First-principles data

At the r2SCAN level, an O atom (bonded to 1 In, 2 Ga and 1 Zn; 3.76 Å from the defect) at an O vacancy holding one H (charge +1; as H on metal; the missing O was bonded to 1 Ga and 3 Zn; nearest metals Ga at 1.9 Å, Zn at 2.1 Å, Zn at 2.7 Å, Zn at 3.3 Å and Zn at 3.4 Å) in InGaZnO4 in a low-density amorphous state at 5.53 g/cm³ (remark: not checked against measurements; a learned potential made the glass; without the cell's charged background, about 0.2 eV higher per unit of positive charge; with the core hole its sign may differ) shows an initial-state ΔBE(O 1s) vs. the O mean in the defect-free film of 0.02 eV and an O 1s binding energy shift in the initial-state approximation, relative to the same atom without the defect of -0.13 eV.
At the r2SCAN level, substitutional Be on the Si site (BeSi) in low quartz (SiO2) (net spin moment: 0 μB for charge 0, 1 μB for charge -1) (remark: the spin is unsure; a lower electronic state was found; one vibration describes it poorly; such barriers missed their lab check, and real ones can be far lower) shows a classical barrier to hole trapping by the defect in charge state -1, from configuration-coordinate curves of 0.04 eV.